Relaxed structures from a DFT study of the gas-phase reaction HfCp2Cl2 + Si(OH)(NH2)3 → Hf(OSi(NH2)3)CpCl2 + CpH; second reactant: a molecular model of a silanol on nitride, surface modeled: silicon nitride

They can include metastable forms and fragments. Learned potentials proposed many of the starting structures.

A free molecule (5 C, 2 Cl, 11 H, 1 Hf, 3 N, 1 O and 1 Si atoms, singlet), relaxed in ωB97X-D3(BJ):
24
pbc="F F F"
Hf 0.023 0.839 -0.12
C 0.74 0.642 -2.497
H 1.629 0.044 -2.699
C 0.722 2.038 -2.216
H 1.595 2.687 -2.158
C -0.613 2.416 -1.972
H -0.961 3.409 -1.691
C -1.43 1.256 -2.104
H -2.508 1.216 -1.95
C -0.593 0.173 -2.46
H -0.908 -0.86 -2.593
Cl -1.611 2.224 1.022
Cl 2.389 1.162 0.327
N 0.237 0.094 2.148
H -0.531 0.464 2.695
H 1.112 0.33 2.6
Si 0.036 -1.562 1.53
N 1.525 -2.335 1.812
H 1.619 -3.318 1.604
H 2.385 -1.838 1.626
N -1.21 -2.494 2.197
H -1.14 -2.971 3.08
H -2.136 -2.499 1.805
O -0.37 -1.118 0.015
